Calculations on PtBaF [R-3m, no. 166] with GGA-PBEsol yield a lowest optical phonon frequency at Γ (imaginary shown as negative) of 54.49 cm^-1, an average lattice thermal conductivity at room temperature of 5.852 W m-1 K-1, an in-plane (⊥ c) lattice thermal conductivity at room temperature of 7.576 W m-1 K-1, a lattice thermal conductivity in the c direction at room temperature of 2.404 W m-1 K-1 and an average lattice thermal conductivity of the isotopically pure crystal at room temperature of 5.881 W m-1 K-1.
Calculations on Sc2In2N [R-3m] with MACE-MPA-0 (machine-learned potential) yield a bulk elastic modulus of 83 GPa.